Computed values

rev-vdW-DF2 predicts that lone molybdenum adatom on suspended monolayer 1H-TaS2 with one oxygen dopant replacing an S atom of the upper face (at its deepest site) has a signed height from the midplane of the layer, positive above of -1.75 Å, a Bader charge of Mo of 0.81 e, a Hirshfeld moment on Mo of 0.00 Bohr magnetons, a total magnetization of 0 Bohr magnetons, a nearest-neighbor Mo–S distance of 2.27 Å and a nearest-neighbor Mo–Ta distance of 2.44 Å.